Relaxed structures from a DFT study of these cases:
- S on N's site with added H near the interface of Al2O3 on GaN(0001)
- S on N's site near the interface of Al2O3 on GaN(0001)

They can include metastable forms and reference structures, such as a clean host or a free molecule. Learned potentials proposed many of the starting structures, and made any amorphous part.

A periodic cell (Al52Ga75H5N74O79S, charge +2), relaxed in r2SCAN:
286
Lattice="11.4785 0 0 -0.4415 11.47 0 -0.3313 -0.3754 23.6772" pbc="T T T"
N 7.847 5.502 0.02
N 0.787 10.096 0.02
N 8.73 2.459 0.088
N 2.52 4.008 0.08
N 10.945 4.793 0.109
N 4.746 6.269 0.136
N 6.956 8.559 0.138
N 6.534 0.178 0.216
N 0.331 1.687 0.162
N 1.681 7.068 0.238
N 3.902 9.374 0.173
N 10.037 7.84 0.274
N 9.149 10.89 0.278
Ga 7.35 3.74 0.648
Ga 5.156 1.488 0.653
Ga 2.152 2.189 0.673
Ga 10.469 3.006 0.727
Ga 4.317 4.476 0.719
Ga 6.546 6.756 0.748
Ga 2.54 10.631 0.724
Ga 8.294 0.736 0.829
Ga 1.217 5.249 0.778
Ga 9.563 6.013 0.769
Ga 3.486 7.579 0.783
Ga 0.334 8.366 0.801
Ga 5.667 9.835 0.807
Ga 10.961 11.342 0.778
Ga 8.678 9.085 0.869
N 2.116 2.19 2.647
N 5.189 1.446 2.651
N 10.505 2.963 2.685
N 7.401 3.732 2.657
N 4.326 4.495 2.686
N 1.233 5.268 2.739
N 9.604 6.027 2.722
N 6.528 6.791 2.716
N 3.453 7.571 2.726
N 0.351 8.345 2.74
N 5.654 9.86 2.748
N 2.546 10.625 2.695
N 10.959 11.381 2.727
N 8.29 0.692 2.76
N 8.727 9.091 2.795
Ga 6.512 0.189 3.344
Ga 3.44 0.935 3.322
Ga 0.359 1.702 3.333
Ga 8.73 2.483 3.333
Ga 5.65 3.216 3.31
Ga 2.577 3.957 3.283
Ga 10.915 4.745 3.307
Ga 7.839 5.504 3.329
Ga 4.765 6.276 3.334
Ga 1.685 7.08 3.321
Ga 3.878 9.364 3.345
Ga 10.064 7.807 3.363
Ga 6.961 8.571 3.38
Ga 0.802 10.12 3.378
Ga 9.184 10.885 3.368
N 6.53 0.181 5.303
N 3.439 0.937 5.298
N 0.365 1.701 5.311
N 8.754 2.466 5.297
N 5.657 3.223 5.287
N 2.579 3.955 5.255
N 10.925 4.743 5.274
N 7.86 5.519 5.29
N 4.761 6.287 5.305
N 1.684 7.073 5.283
N 10.084 7.803 5.328
N 6.981 8.584 5.33
N 3.879 9.36 5.308
N 0.803 10.108 5.332
N 9.2 10.875 5.323
Ga 1.243 5.256 5.646
Ga 8.306 0.676 5.92
Ga 5.203 1.443 5.931
Ga 10.512 2.964 5.938
Ga 7.429 3.738 5.91
Ga 4.329 4.495 5.907
Ga 9.618 6.026 5.936
Ga 6.541 6.794 5.919
Ga 3.446 7.576 5.926
Ga 8.761 9.086 5.946
Ga 5.652 9.866 5.926
Ga -0.076 -0.087 5.956
Ga 2.124 2.198 5.957
Ga 0.359 8.329 5.965
Ga 2.562 10.63 5.959
N -0.064 -0.088 7.919
N 8.32 0.648 7.882
N 5.204 1.442 7.9
N 10.499 2.931 7.915
N 7.47 3.741 7.867
N 4.37 4.495 7.874
N 9.586 6.034 7.906
N 6.544 6.817 7.87
N 3.47 7.614 7.893
N 0.359 8.361 7.939
N 8.792 9.076 7.904
N 5.669 9.877 7.882
N 2.56 10.622 7.926
N 2.126 2.152 7.954
S 1.26 5.233 7.962
Ga 6.557 0.18 8.505
Ga 8.732 2.41 8.517
Ga 5.719 3.231 8.452
Ga 7.822 5.541 8.538
Ga 4.785 6.314 8.472
Ga 7.008 8.611 8.489
Ga 3.921 9.393 8.535
Ga 9.216 10.86 8.548
Ga 3.455 0.896 8.599
Ga 0.34 1.667 8.569
Ga 10.088 7.789 8.586
Ga 0.801 10.131 8.609
Ga 2.814 3.755 8.716
Ga 10.662 4.676 8.681
Ga 1.761 7.315 8.687
N 5.699 3.283 10.377
N 4.836 6.384 10.394
N 7.03 8.668 10.424
N 6.585 0.207 10.468
N 8.756 2.442 10.462
N 7.854 5.538 10.51
N 10.113 7.745 10.544
N 3.884 9.397 10.485
N 9.25 10.857 10.496
N 3.483 0.941 10.57
N 0.208 1.574 10.574
N 10.893 4.728 10.603
N 1.741 7.042 10.617
N 0.845 10.026 10.585
N 2.741 3.964 10.65
H 1.144 1.859 10.831
Ga 5.326 1.501 11.024
Ga 7.441 3.728 11.043
Ga 1.277 5.194 11.029
Ga 4.531 4.653 11.073
Ga 6.572 6.894 11.063
Ga 3.539 7.617 11.122
Ga 8.801 9.095 11.088
Ga 5.676 9.901 11.057
Ga 8.355 0.644 11.167
Ga 10.447 2.933 11.187
Ga 2.573 10.634 11.231
Ga 9.557 6.037 11.315
Ga 0.363 8.248 11.297
Ga -0.513 11.211 11.309
Ga 2.962 2.376 11.774
H 8.381 0.597 12.698
O 4.66 2.149 12.716
O 6.623 7.392 12.826
O 7.273 3.329 12.855
O 4.802 4.846 12.931
O 1.09 5.039 12.85
O 3.901 7.531 12.912
O 9.099 8.972 12.915
O 5.375 9.976 12.872
O 10.364 3.002 13.094
O 9.037 6.127 13.144
O -0.238 10.735 13.101
O 2.582 10.906 13.123
O 1.843 2.482 13.223
O 0.236 7.882 13.188
Al 8.172 7.686 13.682
Al 5.554 3.37 13.75
Al 0.431 3.65 13.842
Al 5.349 8.354 13.824
Al 8.678 2.904 13.893
Al 4.192 10.802 13.93
Al 4.01 6.095 13.952
Al 0.821 6.397 13.959
Al 10.572 9.232 14.096
Al 1.107 11.223 14.34
O 8.579 1.332 14.736
Al 2.687 2.495 14.834
O -0.325 5.235 14.805
O 2.409 6.217 14.774
O 5.416 0.574 14.898
Al 9.316 5.736 14.944
O 6.975 8.615 14.854
O 4.058 3.649 15.003
O 4.292 9.4 14.992
O 5.099 6.856 15.067
O 9.645 7.633 15.1
O 0.33 0.865 15.153
O 6.592 3.009 15.212
O 8.953 4.006 15.188
O 0.692 9.703 15.246
O 9.412 10.256 15.216
O 2.909 0.799 15.328
Al 10.069 0.515 15.367
O 1.201 3.254 15.489
Al 6.944 1.177 15.56
O 7.52 5.942 15.644
Al 7.94 9.644 15.959
Al 6.505 7.317 16.151
Al 7.437 4.23 16.302
Al 4.424 0.847 16.491
Al 2.381 6.497 16.534
O 7.167 11.094 16.514
Al -0.18 4.993 16.619
Al 0.492 1.95 16.701
Al 4.351 4.007 16.748
Al 4.048 9.142 16.682
O 2.534 8.233 16.829
O 10.229 1.38 16.88
O 9.716 5.811 16.942
O 0.721 6.413 16.919
Al 0.965 9.183 16.903
Al 9.625 7.601 17.034
O 7.965 8.265 17.083
O 6.072 1.432 17.163
O 3.748 2.41 17.241
O 5.917 4.553 17.381
O 3.231 5.241 17.422
O 5.309 8.045 17.355
O 10.766 8.908 17.429
O 3.939 10.757 17.429
O -0.171 3.505 17.556
O 8.459 3.825 17.779
Al 7.091 0.38 18.056
O 1.446 1.401 18.124
Al 9.517 2.471 18.054
O 1.544 9.891 18.485
Al 9.041 5.363 18.697
O 8.426 1.196 18.761
Al 3.263 2.347 18.958
O 9.69 7.222 18.981
Al 5.052 7.684 19.077
Al 10.244 9.31 19.116
Al 1.493 -0.002 19.228
Al 5.874 4.656 19.226
O 5.864 10.799 19.226
O 2.082 3.692 19.317
O 8.644 10.126 19.317
Al 4.051 10.666 19.346
O -0.665 11.023 19.316
Al 0.259 3.455 19.42
Al 2.898 5.326 19.378
O 4.622 6.023 19.444
O 3.72 8.823 19.395
O 10.505 2.183 19.539
O 10.675 4.959 19.479
O 1.658 6.656 19.451
O 3.366 0.628 19.572
O 4.769 3.284 19.639
Al 1.921 8.457 19.647
Al 9.807 0.489 19.668
O 7.521 5.227 19.704
Al -0.206 6.67 19.809
O 6.487 8.105 19.928
Al 7.079 9.708 19.857
O 0.096 8.511 20.067
O 1.559 -0.26 21.135
O 6.71 2.092 21.315
O 0.517 3.614 21.318
O 3.017 5.135 21.294
O 3.952 10.635 21.3
O 9.284 0.621 21.403
O 3.384 2.296 21.539
Al 5.219 2.938 21.54
O 5.788 4.769 21.497
O 2.023 8.666 21.462
O 8.943 3.864 21.574
Al 7.589 5.138 21.638
O 10.78 6.334 21.555
O 7.216 9.771 21.627
Al 3.148 0.469 21.668
O 8.008 6.928 21.716
O 4.813 7.656 21.724
O 10.004 9.273 21.72
Al 0.456 9.603 21.751
Al 8.327 2.135 21.872
Al 2.215 3.646 21.871
Al 10.588 4.532 21.897
Al 4.462 5.905 21.944
Al 6.619 8.077 21.874
Al 3.65 9.018 21.996
Al 9.615 7.536 22.126
Al 8.742 10.48 22.138
H -0.018 1.283 22.818
H 6.24 -0.226 22.872
H 1.342 6.714 22.894
N 3.089 0.514 23.637
N 5.255 2.866 23.629

A periodic cell (Al52Ga75H5N74O79S, charge +1, net moment 1 μB), relaxed in r2SCAN:
286
Lattice="11.4785 0 0 -0.4415 11.47 0 -0.3313 -0.3754 23.6772" pbc="T T T"
N 7.85 5.502 0.011
N 0.787 10.096 0.011
N 8.731 2.459 0.079
N 2.522 4.007 0.073
N 10.947 4.793 0.101
N 4.748 6.269 0.127
N 6.958 8.559 0.131
N 6.535 0.178 0.206
N 0.333 1.687 0.153
N 1.683 7.068 0.228
N 3.904 9.375 0.167
N 10.039 7.841 0.267
N 9.15 10.889 0.272
Ga 5.158 1.488 0.65
Ga 7.352 3.741 0.645
Ga 2.152 2.188 0.671
Ga 10.47 3.006 0.722
Ga 4.318 4.477 0.716
Ga 6.548 6.756 0.745
Ga 2.54 10.631 0.721
Ga 8.295 0.736 0.826
Ga 1.218 5.25 0.774
Ga 9.566 6.014 0.766
Ga 3.487 7.579 0.78
Ga 0.336 8.366 0.797
Ga 5.669 9.835 0.804
Ga 10.962 11.343 0.774
Ga 8.679 9.085 0.867
N 5.19 1.447 2.642
N 2.117 2.19 2.639
N 7.401 3.733 2.647
N 10.505 2.964 2.676
N 4.328 4.496 2.677
N 1.234 5.269 2.729
N 9.605 6.028 2.714
N 6.53 6.792 2.708
N 3.455 7.571 2.718
N 0.352 8.346 2.732
N 5.656 9.861 2.741
N 2.547 10.625 2.687
N 10.959 11.381 2.719
N 8.291 0.693 2.753
N 8.728 9.091 2.789
Ga 6.513 0.189 3.342
Ga 3.442 0.935 3.32
Ga 0.36 1.702 3.331
Ga 8.731 2.484 3.331
Ga 5.651 3.216 3.308
Ga 2.578 3.957 3.281
Ga 10.917 4.745 3.305
Ga 7.84 5.504 3.328
Ga 4.767 6.276 3.333
Ga 1.687 7.08 3.32
Ga 3.879 9.364 3.344
Ga 10.065 7.807 3.362
Ga 6.962 8.571 3.379
Ga 0.803 10.121 3.377
Ga 9.185 10.886 3.367
N 2.58 3.956 5.248
N 6.532 0.181 5.298
N 3.441 0.936 5.29
N 0.366 1.701 5.304
N 8.754 2.466 5.291
N 5.658 3.223 5.28
N 10.926 4.743 5.268
N 7.861 5.519 5.285
N 4.763 6.286 5.299
N 1.685 7.075 5.277
N 10.084 7.804 5.323
N 6.982 8.584 5.325
N 3.881 9.36 5.303
N 0.804 10.109 5.327
N 9.201 10.876 5.318
Ga 1.244 5.257 5.649
Ga 8.307 0.677 5.921
Ga 5.204 1.443 5.931
Ga 10.513 2.964 5.937
Ga 7.43 3.738 5.911
Ga 4.33 4.495 5.908
Ga 9.619 6.026 5.937
Ga 6.541 6.794 5.921
Ga 3.448 7.576 5.927
Ga 8.762 9.087 5.947
Ga 5.652 9.866 5.927
Ga -0.075 -0.086 5.955
Ga 2.126 2.198 5.955
Ga 0.36 8.329 5.966
Ga 2.563 10.631 5.958
N -0.064 -0.088 7.917
N 8.32 0.649 7.881
N 5.205 1.442 7.899
N 2.127 2.152 7.949
N 10.498 2.931 7.912
N 7.469 3.743 7.867
N 4.371 4.496 7.874
N 9.587 6.035 7.904
N 6.545 6.818 7.871
N 3.471 7.614 7.891
N 0.358 8.362 7.938
N 8.791 9.078 7.903
N 5.669 9.878 7.883
N 2.561 10.622 7.924
S 1.261 5.234 7.96
Ga 6.558 0.181 8.508
Ga 8.732 2.412 8.519
Ga 5.718 3.231 8.456
Ga 7.823 5.541 8.541
Ga 4.785 6.313 8.474
Ga 7.008 8.611 8.491
Ga 3.92 9.394 8.538
Ga 9.216 10.861 8.549
Ga 3.456 0.897 8.601
Ga 0.342 1.669 8.57
Ga 10.088 7.79 8.588
Ga 0.802 10.133 8.611
Ga 2.816 3.752 8.72
Ga 10.661 4.675 8.682
Ga 1.762 7.318 8.69
N 5.702 3.282 10.384
N 4.837 6.384 10.399
N 7.031 8.668 10.428
N 6.588 0.206 10.472
N 8.756 2.44 10.467
N 7.854 5.538 10.515
N 10.112 7.746 10.549
N 3.886 9.395 10.49
N 9.252 10.856 10.498
N 3.487 0.937 10.575
N 0.207 1.573 10.576
N 10.892 4.729 10.607
N 1.74 7.042 10.622
N 0.845 10.027 10.59
N 2.743 3.963 10.656
H 1.143 1.864 10.831
Ga 5.326 1.5 11.031
Ga 7.443 3.727 11.046
Ga 1.277 5.191 11.028
Ga 4.53 4.652 11.077
Ga 6.572 6.894 11.063
Ga 3.537 7.615 11.123
Ga 8.803 9.096 11.087
Ga 5.677 9.902 11.057
Ga 8.357 0.643 11.167
Ga 10.449 2.934 11.186
Ga 2.572 10.634 11.235
Ga 9.557 6.035 11.317
Ga 0.364 8.249 11.298
Ga -0.509 11.214 11.31
Ga 2.955 2.372 11.778
H 8.382 0.593 12.7
O 4.658 2.148 12.729
O 6.618 7.394 12.83
O 7.273 3.33 12.864
O 4.808 4.849 12.941
O 1.088 5.038 12.855
O 3.898 7.53 12.919
O 9.096 8.975 12.921
O 5.378 9.975 12.878
O 10.362 3.001 13.103
O -0.241 10.737 13.11
O 2.579 10.91 13.136
O 1.838 2.485 13.238
O 9.026 6.13 13.154
O 0.231 7.888 13.202
Al 8.168 7.689 13.68
Al 5.554 3.372 13.75
Al 0.43 3.65 13.84
Al 5.345 8.352 13.823
Al 8.683 2.905 13.891
Al 4.193 10.801 13.928
Al 4.005 6.093 13.955
Al 0.817 6.398 13.955
Al 10.572 9.235 14.093
Al 1.105 11.231 14.34
O 8.574 1.337 14.745
Al 2.682 2.506 14.841
O -0.332 5.242 14.808
O 2.402 6.219 14.781
O 5.41 0.57 14.908
Al 9.309 5.738 14.946
O 6.972 8.613 14.861
O 4.05 3.659 15.013
O 4.288 9.398 14.995
O 5.094 6.854 15.075
O 9.64 7.633 15.11
O 0.324 0.873 15.153
O 6.579 3.01 15.224
O 8.947 4.005 15.194
O 9.411 10.257 15.222
O 2.899 0.813 15.346
O 0.694 9.716 15.256
Al 10.065 0.515 15.366
O 1.192 3.265 15.503
Al 6.937 1.18 15.562
O 7.516 5.94 15.66
Al 7.939 9.642 15.962
Al 6.501 7.317 16.153
Al 7.434 4.228 16.308
Al 4.416 0.848 16.495
Al 2.376 6.492 16.539
O 7.163 11.091 16.516
Al -0.181 4.979 16.614
Al 0.488 1.945 16.701
Al 4.042 9.139 16.681
Al 4.354 4.007 16.754
O 2.526 8.229 16.836
O 10.225 1.366 16.887
O 9.717 5.808 16.948
O 0.724 6.387 16.946
Al 0.965 9.192 16.907
Al 9.624 7.6 17.032
O 7.963 8.267 17.09
O 6.068 1.429 17.17
O 3.75 2.413 17.256
O 5.918 4.551 17.393
O 3.238 5.245 17.43
O 5.306 8.045 17.357
O 10.77 8.901 17.433
O 3.935 10.754 17.43
O -0.189 3.494 17.56
O 8.457 3.821 17.784
Al 7.091 0.378 18.056
O 1.435 1.4 18.128
Al 9.52 2.469 18.055
O 1.546 9.895 18.488
Al 9.045 5.361 18.696
O 8.424 1.195 18.763
Al 3.275 2.352 18.973
O 9.692 7.223 18.985
Al 5.052 7.684 19.078
Al 10.242 9.301 19.119
Al 1.49 0 19.23
Al 5.878 4.659 19.236
O 5.863 10.796 19.224
O 2.082 3.692 19.313
O 8.642 10.124 19.309
Al 4.049 10.665 19.342
O -0.666 11.016 19.319
Al 0.259 3.448 19.419
Al 2.9 5.326 19.376
O 4.624 6.024 19.449
O 3.721 8.822 19.393
O 10.504 2.178 19.544
O 10.677 4.955 19.481
O 1.663 6.656 19.459
O 3.367 0.629 19.569
O 4.774 3.285 19.646
Al 1.923 8.457 19.646
Al 9.806 0.484 19.664
O 7.526 5.231 19.704
Al -0.201 6.667 19.805
O 6.49 8.103 19.924
Al 7.079 9.705 19.852
O 0.1 8.509 20.066
O 1.56 -0.259 21.132
O 6.713 2.092 21.307
O 0.519 3.611 21.314
O 3.02 5.131 21.29
O 3.953 10.635 21.294
O 9.282 0.617 21.398
O 3.382 2.295 21.528
Al 5.223 2.938 21.545
O 5.793 4.771 21.49
O 2.026 8.67 21.458
O 8.945 3.862 21.567
Al 7.594 5.14 21.64
O 10.783 6.334 21.55
O 7.216 9.771 21.62
Al 3.149 0.468 21.667
O 8.012 6.93 21.71
O 4.814 7.658 21.716
O 10.003 9.272 21.708
Al 0.457 9.604 21.748
Al 8.329 2.134 21.867
Al 2.216 3.645 21.87
Al 10.59 4.531 21.892
Al 4.464 5.905 21.938
Al 6.621 8.077 21.872
Al 3.653 9.02 21.995
Al 9.619 7.536 22.121
Al 8.741 10.479 22.135
H -0.016 1.283 22.808
H 6.241 -0.226 22.862
H 1.344 6.715 22.885
N 3.091 0.514 23.629
N 5.256 2.867 23.618

A periodic cell (Al52Ga75H5N74O79S), relaxed in r2SCAN:
286
Lattice="11.4785 0 0 -0.4415 11.47 0 -0.3313 -0.3754 23.6772" pbc="T T T"
N 7.851 5.499 0.018
N 0.798 10.088 0.02
N 8.733 2.456 0.087
N 2.53 4.006 0.064
N 10.948 4.792 0.104
N 4.751 6.272 0.143
N 6.961 8.559 0.145
N 6.54 0.176 0.231
N 0.336 1.681 0.151
N 1.686 7.068 0.232
N 3.908 9.371 0.185
N 10.044 7.845 0.271
N 9.148 10.891 0.274
Ga 5.159 1.485 0.672
Ga 2.157 2.186 0.669
Ga 10.473 3.002 0.73
Ga 7.36 3.737 0.667
Ga 4.328 4.473 0.717
Ga 2.545 10.631 0.743
Ga 8.301 0.738 0.85
Ga 1.224 5.247 0.772
Ga 9.564 6.018 0.77
Ga 6.552 6.755 0.763
Ga 3.485 7.576 0.802
Ga 0.34 8.361 0.816
Ga 5.67 9.833 0.828
Ga 10.964 11.331 0.774
Ga 8.683 9.088 0.88
N 2.114 2.187 2.625
N 5.182 1.445 2.662
N 10.504 2.959 2.67
N 7.412 3.727 2.666
N 4.345 4.497 2.666
N 1.23 5.262 2.714
N 9.588 6.037 2.707
N 6.527 6.793 2.723
N 3.444 7.568 2.738
N 0.349 8.332 2.748
N 2.541 10.627 2.707
N 10.95 11.353 2.705
N 8.291 0.698 2.776
N 8.72 9.092 2.801
N 5.65 9.861 2.763
Ga 0.353 1.678 3.313
Ga 5.657 3.215 3.325
Ga 2.588 3.958 3.265
Ga 10.905 4.751 3.293
Ga 4.762 6.275 3.347
Ga 6.509 0.194 3.369
Ga 3.424 0.945 3.357
Ga 8.749 2.487 3.383
Ga 7.834 5.502 3.35
Ga 1.676 7.055 3.355
Ga 10.057 7.805 3.38
Ga 6.956 8.571 3.402
Ga 3.869 9.363 3.369
Ga 0.795 10.111 3.395
Ga 9.18 10.884 3.391
N 0.332 1.6 5.231
N 2.647 3.976 5.188
N 10.859 4.791 5.215
N 6.519 0.19 5.319
N 3.398 0.963 5.319
N 8.794 2.478 5.34
N 5.677 3.218 5.29
N 7.83 5.522 5.308
N 4.758 6.3 5.309
N 1.663 7.026 5.302
N 10.06 7.815 5.34
N 6.963 8.587 5.348
N 3.862 9.358 5.324
N 0.79 10.079 5.343
N 9.172 10.867 5.341
Ga 1.208 5.151 5.692
Ga 5.17 1.45 5.944
Ga 7.445 3.725 5.946
Ga 4.348 4.496 5.898
Ga 9.592 6.032 5.94
Ga 6.521 6.799 5.946
Ga 3.416 7.563 5.941
Ga 5.635 9.876 5.949
Ga 8.302 0.697 5.953
Ga 2.013 2.277 5.992
Ga 10.64 2.986 6
Ga 0.353 8.298 5.978
Ga 8.741 9.091 5.973
Ga 2.54 10.648 5.967
Ga 10.944 11.361 5.967
H 0.8 3.475 6.609
N -0.083 -0.067 7.941
N 8.287 0.644 7.914
N 5.19 1.439 7.904
N 7.431 3.734 7.909
N 4.36 4.492 7.865
N 9.553 6.033 7.916
N 6.514 6.82 7.898
N 3.455 7.609 7.908
N 8.769 9.085 7.931
N 5.651 9.884 7.903
N 2.543 10.604 7.929
N 2.145 2.115 7.995
N 10.448 2.906 8.001
S 1.22 5.309 7.991
N 0.331 8.372 7.951
Ga 5.677 3.214 8.506
Ga 4.755 6.296 8.502
Ga 6.982 8.615 8.518
Ga 3.905 9.385 8.544
Ga 6.522 0.192 8.557
Ga 3.461 0.873 8.61
Ga 8.697 2.402 8.57
Ga 2.762 3.786 8.646
Ga 7.792 5.536 8.561
Ga 10.064 7.788 8.599
Ga 0.776 10.142 8.614
Ga 9.198 10.877 8.577
Ga 0.352 1.684 8.651
Ga 10.635 4.668 8.694
Ga 1.742 7.345 8.72
N 5.638 3.252 10.439
N 4.776 6.319 10.429
N 6.493 0.244 10.51
N 8.729 2.436 10.517
N 7.809 5.533 10.532
N 6.992 8.664 10.454
N 3.863 9.374 10.493
N 9.223 10.884 10.53
N 3.416 0.911 10.572
N 2.625 3.959 10.57
N 10.844 4.735 10.623
N 10.075 7.748 10.559
N 0.804 10.029 10.588
N 0.352 1.637 10.659
N 1.708 7.071 10.65
Ga 1.224 5.221 11.006
Ga 7.395 3.716 11.072
Ga 4.403 4.558 11.111
Ga 6.511 6.873 11.084
Ga 3.516 7.599 11.138
Ga 8.774 9.111 11.101
Ga 5.642 9.924 11.076
Ga 8.278 0.65 11.202
Ga 5.161 1.517 11.187
Ga 10.464 2.9 11.19
Ga 2.545 10.605 11.229
Ga 2.133 2.188 11.252
Ga 9.517 6.031 11.318
Ga 0.323 8.266 11.309
Ga -0.512 11.274 11.313
H 8.305 0.562 12.734
O 1.097 5.034 12.841
O 6.587 7.393 12.848
O 7.319 3.379 12.897
O 4.796 4.793 12.942
O 3.894 7.513 12.929
O 9.077 8.967 12.933
O 5.341 9.996 12.891
O 4.803 1.951 12.954
O 1.832 2.455 13.081
O 10.391 2.994 13.117
O -0.247 10.708 13.106
O 2.559 10.835 13.114
O 9.022 6.136 13.162
O 0.215 7.863 13.201
Al 8.141 7.684 13.683
Al 5.608 3.316 13.765
Al 0.503 3.599 13.812
Al 5.306 8.386 13.832
Al 8.721 2.91 13.913
Al 4.035 6.066 13.95
Al 0.838 6.38 13.952
Al 4.173 10.89 13.951
Al 10.565 9.211 14.096
Al 1.131 11.155 14.32
Al 2.832 2.418 14.566
O 8.641 1.335 14.763
O -0.293 5.236 14.834
O 2.426 6.197 14.774
Al 9.333 5.744 14.941
O 6.966 8.626 14.871
O 5.522 0.481 15.021
O 4.114 3.616 15.009
O 4.258 9.424 14.99
O 5.088 6.859 15.089
O 9.643 7.635 15.119
O 0.406 0.802 15.173
O 3.027 0.759 15.243
O 6.647 2.985 15.246
O 8.975 4.022 15.209
O 0.708 9.646 15.249
O 9.435 10.253 15.231
Al 10.135 0.51 15.375
O 1.349 3.167 15.387
Al 7.013 1.178 15.606
O 7.528 5.947 15.672
Al 7.956 9.648 15.963
Al 6.503 7.324 16.151
Al 7.456 4.228 16.311
Al 4.488 0.848 16.513
Al 2.416 6.498 16.522
Al 0.613 1.975 16.646
Al -0.162 5.061 16.639
O 7.243 11.102 16.57
Al 4.346 3.973 16.742
Al 4.066 9.163 16.679
O 10.317 1.436 16.854
O 0.742 6.491 16.911
O 2.578 8.224 16.852
Al 0.976 9.121 16.902
O 9.729 5.832 16.967
Al 9.621 7.618 17.038
O 7.968 8.278 17.1
O 6.135 1.448 17.219
O 3.804 2.379 17.285
O 5.92 4.535 17.385
O 3.23 5.224 17.423
O 5.327 8.064 17.363
O 10.768 8.911 17.445
O -0.036 3.55 17.517
O 3.97 10.761 17.466
O 8.5 3.828 17.788
Al 9.562 2.47 18.035
Al 7.139 0.382 18.092
O 1.499 1.397 18.12
O 1.556 9.869 18.48
Al 9.057 5.368 18.705
O 8.487 1.203 18.764
Al 3.298 2.331 18.979
O 9.696 7.232 19.008
Al 5.069 7.686 19.076
Al 10.265 9.312 19.129
Al 1.527 -0.012 19.213
Al 5.888 4.649 19.218
O 2.126 3.685 19.342
O 8.672 10.133 19.341
O 5.901 10.802 19.256
O -0.635 11.027 19.315
Al 0.305 3.473 19.392
Al 2.922 5.326 19.375
O 4.641 6.022 19.432
O 3.743 8.822 19.419
Al 4.087 10.662 19.364
O 10.56 2.2 19.512
O 10.705 4.967 19.452
O 1.674 6.651 19.457
O 3.392 0.612 19.598
Al 9.855 0.506 19.677
O 4.797 3.28 19.665
O 7.532 5.226 19.705
Al 1.944 8.454 19.651
Al -0.192 6.674 19.815
O 6.503 8.098 19.934
Al 7.109 9.693 19.862
O 0.117 8.51 20.078
O 1.579 -0.273 21.134
O 6.727 2.087 21.312
O 0.532 3.629 21.306
O 3.037 5.142 21.295
O 3.979 10.628 21.319
O 9.315 0.632 21.405
O 3.398 2.291 21.538
O 5.801 4.774 21.509
O 2.043 8.658 21.468
Al 5.238 2.937 21.55
O 8.956 3.862 21.566
Al 7.598 5.138 21.648
O 10.783 6.328 21.551
O 7.234 9.766 21.63
Al 3.165 0.462 21.673
O 8.019 6.928 21.72
O 4.828 7.654 21.73
O 10.018 9.275 21.718
Al 0.477 9.598 21.759
Al 8.338 2.135 21.88
Al 2.231 3.648 21.859
Al 10.601 4.527 21.902
Al 6.63 8.077 21.888
Al 4.476 5.905 21.961
Al 3.666 9.014 22.012
Al 9.626 7.538 22.127
Al 8.755 10.485 22.137
H -0.017 1.277 22.807
H 6.245 -0.23 22.888
H 1.354 6.725 22.889
N 3.098 0.508 23.636
N 5.268 2.86 23.627
